At the r²SCAN+rVV10 level, a Si•(O₂Si) dangling bond near the Si(110)/SiO2 boundary (1.4 Å into the amorphous SiO2 from interface 1, total charge 0, reaction: Si• + H2O → Si-OH + H) (remark: one path at one site in one model; the released atom ends up bonded, not free; an end point may not be fully relaxed; more than one step, with one saddle converged; not checked against measurements) shows an energy of the transition state relative to the neutral dangling bond alone and H2O in the gas of -0.05 eV. At the rev-vdW-DF2 with HSE06 band edges level, a Ca-on-Zn substitution in wurtzite ZnO (μi = μi(pure element) for every species) (remark: not checked against measurements) shows a formation energy with Fermi level in mid gap of -2.55 eV and a most stable charge with Fermi level in mid gap of 0.00 e.